First-principles data

| Formula | Symmetry | Method | Remark | Enthalpy of mixing ΔH_mix from the P-421m end members Ba2CuSi2O7 and Sr2CuSi2O7 [meV/atom] |
|---|---|---|---|---|
| BaSrCuSi2O7 | P21 | r2SCAN-L | doubtful: it includes the strain energy of another functional's geometry | -0.902 |